Calculated properties

| formula | theory | remark | result |
|---|---|---|---|
| gas-phase reaction between Sn(CH₃)₄ and CH₃ yielding Sn(CH₂)(CH₃)₃ and CH₄ by abstraction | transition-state theory with Eckart tunneling on PW6B95-D3(BJ)//ωB97X-D3(BJ) | - | log10 of the rate constant in cm³ molecule⁻¹ s⁻¹ (100 °C, high-pressure limit) -17.0; log10 of the rate constant in cm³ molecule⁻¹ s⁻¹ (200 °C, high-pressure limit) -16.1; log10 of the rate constant in cm³ molecule⁻¹ s⁻¹ (300 °C, high-pressure limit) -15.4; log10 of the rate constant in cm³ molecule⁻¹ s⁻¹ (400 °C, high-pressure limit) -14.8 |
| bimolecular gas-phase O-transfer step from RuH₂(PF₃)₃ + N₂O to RuH₂(O)(PF₃)₃ + N₂ | transition-state theory with Eckart tunneling on PBE0-D3(BJ)//ωB97X-D3(BJ) | the same calculation in ωB97M-V missed its lab check on rates; needs a change of spin, so may be far slower; a far lower saddle may exist | log10 of the rate constant in cm³ molecule⁻¹ s⁻¹ (100 °C, singlet path, high-pressure limit) -33.2; log10 of the rate constant in cm³ molecule⁻¹ s⁻¹ (200 °C, singlet path, high-pressure limit) -29.0; log10 of the rate constant in cm³ molecule⁻¹ s⁻¹ (300 °C, singlet path, high-pressure limit) -26.1; log10 of the rate constant in cm³ molecule⁻¹ s⁻¹ (400 °C, singlet path, high-pressure limit) -24.1 |
| W(CH₃)₆ + N₂H₄ → W(NH₂NH)(CH₃)₅ + CH₄ (gas-phase protonolysis) | transition-state theory with Eckart tunneling on PBE0-D3(BJ)//ωB97X-D3(BJ) | the same calculation in ωB97M-V missed its lab check on rates | log10 of the rate constant in cm³ molecule⁻¹ s⁻¹ (100 °C, high-pressure limit) -24.1; log10 of the rate constant in cm³ molecule⁻¹ s⁻¹ (200 °C, high-pressure limit) -22.5; log10 of the rate constant in cm³ molecule⁻¹ s⁻¹ (300 °C, high-pressure limit) -21.4; log10 of the rate constant in cm³ molecule⁻¹ s⁻¹ (400 °C, high-pressure limit) -20.6 |
| bimolecular gas-phase exchange TiHF₃ + SiH₄ → TiH₂F₂ + SiH₃F | transition-state theory with Eckart tunneling on r²SCAN-D4//ωB97X-D3(BJ) | not checked against measurements | log10 of the rate constant in cm³ molecule⁻¹ s⁻¹ (100 °C, high-pressure limit) -25.2; log10 of the rate constant in cm³ molecule⁻¹ s⁻¹ (200 °C, high-pressure limit) -22.6; log10 of the rate constant in cm³ molecule⁻¹ s⁻¹ (300 °C, high-pressure limit) -20.8; log10 of the rate constant in cm³ molecule⁻¹ s⁻¹ (400 °C, high-pressure limit) -19.6 |
| bimolecular gas-phase exchange MoO₂I₂ + Al(C₂H₅)₃ → MoO₂(C₂H₅)I + Al(C₂H₅)₂I | transition-state theory with Eckart tunneling on PBE0-D3(BJ)//ωB97X-D3(BJ) | not checked against measurements; overstated, as the saddle lies below the reactants | log10 of the rate constant in cm³ molecule⁻¹ s⁻¹ (100 °C, high-pressure limit) -10.8; log10 of the rate constant in cm³ molecule⁻¹ s⁻¹ (200 °C, high-pressure limit) -12.0; log10 of the rate constant in cm³ molecule⁻¹ s⁻¹ (300 °C, high-pressure limit) -12.8; log10 of the rate constant in cm³ molecule⁻¹ s⁻¹ (400 °C, high-pressure limit) -13.3 |
| the gas-phase protolysis Al(CH3)3 + (CH3)2NNH2 → Al(CH3N(CH3)NH)(CH3)2 + CH4 | transition-state theory with Eckart tunneling on r²SCAN-D4//ωB97X-D3(BJ) | the same calculation in ωB97M-V missed its lab check on rates | log10 of the rate constant in cm³ molecule⁻¹ s⁻¹ (100 °C, high-pressure limit) -14.5; log10 of the rate constant in cm³ molecule⁻¹ s⁻¹ (200 °C, high-pressure limit) -14.6; log10 of the rate constant in cm³ molecule⁻¹ s⁻¹ (300 °C, high-pressure limit) -14.6; log10 of the rate constant in cm³ molecule⁻¹ s⁻¹ (400 °C, high-pressure limit) -14.6 |
| NbCl₄I + HI → NbCl₃I₂ + HCl (gas-phase protonolysis) | transition-state theory with Eckart tunneling on CCSD(T)//ωB97X-D3(BJ) | the same calculation in ωB97M-V missed its lab check on rates; its basis overbinds saddles with such heavy atoms, so the barrier is probably too low | log10 of the rate constant in cm³ molecule⁻¹ s⁻¹ (100 °C, high-pressure limit) -17.2; log10 of the rate constant in cm³ molecule⁻¹ s⁻¹ (200 °C, high-pressure limit) -16.5; log10 of the rate constant in cm³ molecule⁻¹ s⁻¹ (300 °C, high-pressure limit) -16.0; log10 of the rate constant in cm³ molecule⁻¹ s⁻¹ (400 °C, high-pressure limit) -15.6 |
| BCl₂OH + H₂O → BCl(OH)₂ + HCl (gas-phase protonolysis) | transition-state theory with Eckart tunneling on PBE0-D3(BJ)//ωB97X-D3(BJ) | the same calculation in ωB97M-V missed its lab check on rates | log10 of the rate constant in cm³ molecule⁻¹ s⁻¹ (100 °C, high-pressure limit) -18.9; log10 of the rate constant in cm³ molecule⁻¹ s⁻¹ (200 °C, high-pressure limit) -17.8; log10 of the rate constant in cm³ molecule⁻¹ s⁻¹ (300 °C, high-pressure limit) -17.0; log10 of the rate constant in cm³ molecule⁻¹ s⁻¹ (400 °C, high-pressure limit) -16.4 |
| gas-phase reaction Sc(N(CH₃)₂)3 + Si₂H₆ → ScH(N(CH₃)₂)2 + CH₃N(CH₃)SiH₂SiH₃ | transition-state theory with Eckart tunneling on ωB97M-V//ωB97X-D3(BJ) | not checked against measurements; overstated, as the saddle lies below the reactants | log10 of the rate constant in cm³ molecule⁻¹ s⁻¹ (100 °C, high-pressure limit) -15.7; log10 of the rate constant in cm³ molecule⁻¹ s⁻¹ (200 °C, high-pressure limit) -14.1; log10 of the rate constant in cm³ molecule⁻¹ s⁻¹ (300 °C, high-pressure limit) -13.4; log10 of the rate constant in cm³ molecule⁻¹ s⁻¹ (400 °C, high-pressure limit) -13.4 |
| gas-phase silyl group transfer between ReCl₅ and SiHCl₃ producing Re(SiCl₃)Cl₄ and HCl | transition-state theory with Eckart tunneling on r²SCAN-D4//ωB97X-D3(BJ) | not checked against measurements; strong spin-orbit coupling is left out | log10 of the rate constant in cm³ molecule⁻¹ s⁻¹ (100 °C, high-pressure limit) -30.1; log10 of the rate constant in cm³ molecule⁻¹ s⁻¹ (200 °C, high-pressure limit) -26.9; log10 of the rate constant in cm³ molecule⁻¹ s⁻¹ (300 °C, high-pressure limit) -24.7; log10 of the rate constant in cm³ molecule⁻¹ s⁻¹ (400 °C, high-pressure limit) -23.2 |
| the gas-phase protolysis GeH(OH)3 + H2O → Ge(OH)4 + H2 | transition-state theory with Eckart tunneling on r²SCAN-D4//ωB97X-D3(BJ) | the same calculation in ωB97M-V missed its lab check on rates | log10 of the rate constant in cm³ molecule⁻¹ s⁻¹ (100 °C, high-pressure limit) -32.0; log10 of the rate constant in cm³ molecule⁻¹ s⁻¹ (200 °C, high-pressure limit) -28.4; log10 of the rate constant in cm³ molecule⁻¹ s⁻¹ (300 °C, high-pressure limit) -26.0; log10 of the rate constant in cm³ molecule⁻¹ s⁻¹ (400 °C, high-pressure limit) -24.2 |
| Ta(CH₃)₂Cl₃ + HCl → Ta(CH₃)Cl₄ + CH₄ (gas-phase protonolysis) | transition-state theory with Eckart tunneling on r²SCAN-D4//ωB97X-D3(BJ) | the same calculation in ωB97M-V missed its lab check on rates | log10 of the rate constant in cm³ molecule⁻¹ s⁻¹ (100 °C, high-pressure limit) -16.6; log10 of the rate constant in cm³ molecule⁻¹ s⁻¹ (200 °C, high-pressure limit) -15.9; log10 of the rate constant in cm³ molecule⁻¹ s⁻¹ (300 °C, high-pressure limit) -15.5; log10 of the rate constant in cm³ molecule⁻¹ s⁻¹ (400 °C, high-pressure limit) -15.1 |
| Ni(CH₂CHCH₂)₂ + HBr → Ni(CH₂CHCH₂)Br + CH₃CHCH₂ (gas-phase protonolysis) | transition-state theory with Eckart tunneling on ωB97M-V//ωB97X-D3(BJ) | this method missed its lab check on rates | log10 of the rate constant in cm³ molecule⁻¹ s⁻¹ (100 °C, high-pressure limit) -17.1; log10 of the rate constant in cm³ molecule⁻¹ s⁻¹ (200 °C, high-pressure limit) -16.2; log10 of the rate constant in cm³ molecule⁻¹ s⁻¹ (300 °C, high-pressure limit) -15.6; log10 of the rate constant in cm³ molecule⁻¹ s⁻¹ (400 °C, high-pressure limit) -15.2 |
| O + Ga(CH₃)₃ → OH + Ga(CH₂)(CH₃)₂ (abstraction, gas phase) | transition-state theory with Eckart tunneling on ωB97M-V//ωB97X-D3(BJ) | in ωB97M-V at 300 °C it's limited by collisions, so only an upper bound; overstated, as the saddle lies below the reactants; the pair may be trapped as a complex | log10 of the rate constant in cm³ molecule⁻¹ s⁻¹ (100 °C, high-pressure limit) -9.2; log10 of the rate constant in cm³ molecule⁻¹ s⁻¹ (200 °C, high-pressure limit) -9.2; log10 of the rate constant in cm³ molecule⁻¹ s⁻¹ (300 °C, high-pressure limit) -9.1; log10 of the rate constant in cm³ molecule⁻¹ s⁻¹ (400 °C, high-pressure limit) -9.1 |
| RuO₄ + GeH₄ → RuO₂(GeH₃O)(OH) (addition, gas phase) | transition-state theory with Eckart tunneling on ωB97M-V//ωB97X-D3(BJ) | not checked against measurements; may be far slower at low pressure | log10 of the rate constant in cm³ molecule⁻¹ s⁻¹ (100 °C, high-pressure limit) -16.7; log10 of the rate constant in cm³ molecule⁻¹ s⁻¹ (200 °C, high-pressure limit) -15.8; log10 of the rate constant in cm³ molecule⁻¹ s⁻¹ (300 °C, high-pressure limit) -15.1; log10 of the rate constant in cm³ molecule⁻¹ s⁻¹ (400 °C, high-pressure limit) -14.6 |
| the gas-phase ligand exchange SiH2I2 + SiF4 → SiHFI2 + SiHF3 | transition-state theory with Eckart tunneling on ωB97M-V//ωB97X-D3(BJ) | not checked against measurements | log10 of the rate constant in cm³ molecule⁻¹ s⁻¹ (100 °C, high-pressure limit) -38.7; log10 of the rate constant in cm³ molecule⁻¹ s⁻¹ (200 °C, high-pressure limit) -33.6; log10 of the rate constant in cm³ molecule⁻¹ s⁻¹ (300 °C, high-pressure limit) -30.2; log10 of the rate constant in cm³ molecule⁻¹ s⁻¹ (400 °C, high-pressure limit) -27.9 |